Simulation summary

compound	system	functional	remark	solute binding energy relative to an interstitial site in bulk Rh, negative if bound [eV]
oxygen solute at the Σ11[1-10](113) symmetrical tilt grain boundary in face-centered cubic rhodium	on a Rh site at a distance of 0.7 Å from the grain boundary plane, 1 solute atom per 0.84 nm² of boundary	DFT-r2SCAN	this method missed its lab check	-0.12